First-principles data

According to r2SCAN meta-GGA, a N–Ti defect pair (N_O–Ti_Zr) in monoclinic zirconia [No. 14] (charge +2, at a 3-fold site of O, C1 symmetry, atom: the defect's N, with 1 O, 1 Ti and 1 Zr as neighbours) has an on-site force constant along the stiffest axis (all other atoms fixed) of 30.4 eV/Å², an on-site IFC (intermediate axis, other atoms fixed) of 15.8 eV/Å² and a self-force constant along the softest principal axis with the rest of the lattice frozen of 6.40 eV/Å².
According to DD-RSH-CAM, a substitutional Pd impurity at the Ta site (Pd_Ta) in B-tantalum pentoxide (remark: a charge may not be stable) has a zero-phonon energy for electron capture at a centre of charge -1 of 2.85 eV, a dFC (electron capture, initial charge state -1) of 1.30 eV, an average phonon energy for electron capture in charge state -1 of 89 meV, a Huang–Rhys factor (lower bound) for electron capture in the -1 charge state of 14.6, a classical ΔEb for nonradiative electron capture at charge -1 of 0.46 eV and an emission peak energy for radiative electron capture in charge state -1 of 1.55 eV.
According to PBEsol on r²SCAN geometries, Ge diffusion by exchange with a vacancy in Ni2Al3 [No. 164] (begun from Ge on an Ni site and an Ni vacancy, lowest pair configuration with Ge relocated to an Al site) (remark: the same calculation in r2SCAN missed its lab check; an upper bound) has a diffusion activation energy at constant vacancy concentration of 2.54 eV.
At the HSE06 on r²SCAN geometries level, an O atom (bonded to 2 In and 1 Ga at 1.87 to 2.10 Å) in amorphous indium gallium zinc oxide with an atomic ratio of In:Ga:Zn = 4:1:1 (defect-free, melt-quenched sample 6) (remark: such values missed their lab check; a learned potential made the glass) shows a ¹⁷O QCC (C_Q) of 4.57 MHz.
According to r²SCAN molecular dynamics, the antimony recoil atom in antimony telluride (tetradymite structure, PKA bonded to 6 Te, 140-atom supercell at 0 K, r2SCAN+rVV10 lattice, recoil along [-1 0.39 0.61 0.14], 19° from the nearest bond direction, impact parameter 1.0 Å with the Te atom 2.8 Å ahead) (remark: not checked against measurements; the damage lies in a narrow window, as a stronger kick left none) has a threshold displacement energy for any permanent damage of 19.7 eV and a TDE for Frenkel pair production (PKA or any other atom) of 26.0 eV.
According to rev-vdW-DF2, the reaction TaCpN* + H* → TaN* + CpH* on N-terminated ε-TaN(10-11) (remark: this method puts whole depositions too far uphill) has a reaction energy with each species adsorbed separately of 1.36 eV.
At the GGA-PBEsol level, the band of the Si-N stretch of NH2 bonded to Si (mixed with the motion of the slab's own bonds; 4 modes per cell) at the reacting site before the step N-H* + Hf(MeCp)2Me(OMe) → N-Hf(MeCp)2(OMe)* + CH4 on NH2/NH-terminated β-Si3N4(0001) (6.0 NH2 nm⁻², 6.0 NH nm⁻²) (simulation cell of 1.5 nm²) (remark: not checked against measurements; rough, from few k-points) shows an infrared band strength per cell, summed over the two in-plane axes of 410 km/mol.
According to optB88-vdW//rev-vdW-DF2, Si3H8* + Cl* → SiH3SiH2SiH2* + HCl* at the Si-terminated (110) facet of Mo3Si with 8.9 Cl per nm² already preadsorbed (A = 1.35 nm²) (remark: not checked against measurements; the layer rearranges into a higher form than its reference, and a lower one may exist; the surface itself rearranges; an adsorbed state may be short-lived) has a reaction energy with each species adsorbed separately of 0.28 eV.
According to binary-encounter-Bethe (BEB) theory on G0W0 levels//ωB97X-D3(BJ), gaseous FNO2 (name: nitryl fluoride) (remark: not checked against measurements) has a total electron impact ionisation cross-section at 15 eV of 0.0990 Å², a total electron impact ionisation cross-section at 20 eV of 0.784 Å², a total electron impact ionisation cross-section at 30 eV of 2.41 Å², a total electron impact ionisation cross-section at 50 eV of 4.28 Å², a total electron impact ionisation cross-section at 70 eV of 5.09 Å² and a total electron impact ionisation cross-section at 100 eV of 5.46 Å².
At the r²SCAN on HSE06 geometries level, a Ga–vacancy defect pair (Ga_Hf–Vac_O) in ordered Hf0.5Zr0.5O2 [No. 7] (polar orthorhombic phase, Hf and Zr in alternate (001) planes, charge 0, spin 1/2, on the O site with 2 Hf and 1 Zr at a mean 2.11 Å, about C1 symmetry, nucleus: Ga with 5 O at 1.99 to 2.27 Å, part of the defect and with the most spin) (remark: this charge is never the stable one; the isotropic part lacks core polarization; in a test radical the isotropic part was over 25% off the all-electron value) shows an isotropic hf interaction constant a of ⁶⁹Ga of 3387 MHz and a ⁶⁹Ga anisotropic hyperfine parameter b (A∥ = a + 2b) of 48.6 MHz.
According to TASK, a Ge vacancy near the interface of SiO2 on relaxed Si0.25Ge0.75(001) (4.7 Å into the Si0.25Ge0.75 from interface 2, at a site bonded to 3 Ge + 1 Si) (remark: one site in one model; includes a wider rearrangement of the stack; not converged with the cell's size; the same calculation in HSE06 missed its lab check) has a thermodynamic charge transition level ε(0/-1) referenced to the Si0.25Ge0.75 valence band maximum of 0.04 eV.
At the LAK on r²SCAN geometries level, an O atom (bonded to 2 Ga and 1 Zn; 2.97 Å from the defect) at interstitial H (charge -1; as H on metal; nearest metals In at 1.7 Å, Ga at 1.8 Å, Ga at 2.5 Å, Zn at 3.1 Å and Ga at 3.4 Å) in amorphous indium gallium zinc oxide with an atomic ratio of In:Ga:Zn = 1:2:1 (remark: such values missed their lab check; a learned potential made the glass; usually not the lowest form at this charge; includes a lasting rearrangement of the glass) shows a ¹⁷O QCC (C_Q) of 6.22 MHz.
At the r²SCAN+rVV10 level, the band of the O-H stretch of hydrogen-bonded OH bonded to Al and In (one mode per cell) at the reacting site before the step O-H* + O-AlCl2* → (O)2AlCl* + HCl (earlier: AlCl3 monomer binds at O-H and loses Cl as HCl) on amorphous InGaZnO4 surface model (OH coverage = 6.9 nm⁻²) (simulation cell of 1.2 nm²) (remark: one small patch, and a learned potential made the glass; other bonds also changed, which the equation doesn't show) shows an average interatomic distance in the bonds that stretch of 0.999 Å, a Cartesian force constant of the bonded pair projected onto the bond axis of 32.6 eV/Å² and a H···O hydrogen bond distance of 1.63 Å.
According to PBEsol + non-self-consistent spin-orbit coupling on rescaled r²SCAN geometries, an isolated [100] wire in vacuum, 0.61 nm in diameter, of rhodium silicide [No. 62] (Rh6Si6 per period, 12 atoms in total) (remark: functionals differ widely on its moments) has a density of states at the Fermi level of 0.911 states/(eV atom).
At the r2SCAN meta-GGA level, Ca on Zn's site in zinc-blende ZnSe [F-43m] shows a Bader charge of the Ca atom in charge state 0 of 1.46 e.
According to r²SCAN+rVV10, Sn_In-substituted γ-InSe (R3m) at an Sn fraction of 6.25% on the In site, 1.1×10²¹ cm⁻³ (bulk layered crystal, periodic array of neutral dopants, site beside 3 Se and 1 In (in its layer's upper half, along z), at the undoped r2SCAN+rVV10 lattice, a competing form, site symmetry m) (remark: not checked against measurements) has a total energy relative to the favored structure with 3m site symmetry of -0.01 eV, an average Sn nearest-neighbor distance of 2.763 Å, a smallest first-neighbour distance around tin of 2.670 Å, a longest bond length around Sn of 2.965 Å and a displacement of the Sn atom from its ideal lattice site of 0.27 Å.